trigonal In2GaAl3As6 [No. 156], neutral As vacancy (VAs) (site 2 of 6), 36-atom host supercell; DFT-r2SCAN; calculated largest energy gap near the Fermi level: 0.333 eV; calculated highest occupied to lowest unoccupied eigenvalue gap: 0.000 eV
tetragonal Sr4PbSe5 (100) [No. 87], 9.8 Å slab; DFT-HSE06; calculated direct band gap: 2.613 eV
monoclinic CsKLiSb [No. 11]; DFT-PBEsol; conduction-band effective mass: 0.18 m₀
triclinic SrHfV2O8 [No. 2], neutral O vacancy (Vac_O) (site 2 of 3), 36-atom host supercell; DFT-r2SCAN (remark: doubtful: two programs disagree under PBEsol); net spin magnetic moment per cell: 2 μB; maximum site-projected spin moment: 1.264 μB
monoclinic SrCuTaS4 [No. 11]; DFT-HSE06; calculated largest energy gap near the Fermi level: 3.079 eV; calculated highest occupied to lowest unoccupied eigenvalue gap: 3.079 eV
tetragonal CaCuO2 [No. 123], neutral F interstitial (F_i), 32-atom host supercell; DFT-PBEsol; density of electronic states g(E) within roughly 0.4 eV on either side of the Fermi level: 0.241 states/eV per atom
hexagonal BaO (10-10) [No. 194], 11.7 Å slab; DFT-PBEsol; VBM depth below vacuum: 2.8 eV [lab value: BaO (Fm-3m): ionisation energy 5 eV (photoemission threshold)]
hexagonal Fe6BGe2 [No. 189], Pb atom occupying a Ge lattice site (PbGe), 1 of 6 replaced; DFT-r2SCAN; lattice parameter along the a axis: 6.388 Å; cell parameter along the c axis: 3.013 Å; average nearest-neighbor distance at the 9-coordinate dopant site: 2.639 Å; volumetric strain based on volume per atom: 4.049 %